First-principles data

## monoclinic magnesium hafnium zirconium nitride Mg2HfZrN4 (P2/m)
r2SCAN meta-GGA results
remark: without LO-TO splitting
top optical phonon: 664 cm⁻¹

## AgCuHgSnTe4 (I-4)
r2SCAN + spin-orbit coupling results
remark: The undoped crystal's own electrons and holes change the coefficient by 10 μV/K or more up to 10²⁰ per cm³ at 300 K, up to 10²⁰ at 600 K and up to 10²⁰ at 900 K, and the second set's often at heavier doping and lower temperature too. Those values, of which some even have their sign reversed, hang on the overlap, and on giving electrons and holes the same relaxation time. r2SCAN can close a real gap. HSE06 gives these bands a gap of 0.11 eV
undoped Seebeck coefficient (300 K): -12 μV/K
undoped Seebeck coefficient (600 K): -27 μV/K
undoped Seebeck coefficient (900 K): -32 μV/K

## tetragonal intermetallic La2MgGa7 (P-4m2)
r2SCAN meta-GGA results
highest phonon energy: 34 meV

## orthorhombic barium beryllium fluoride BaBeF4 (Pnma)
r2SCAN meta-GGA results
highest mode slope: 6.1 cm-1/GPa
highest mode Gruneisen parameter: 0.39
least Gruneisen parameter of modes from 50 cm-1: 0.28
bulk modulus: 60 GPa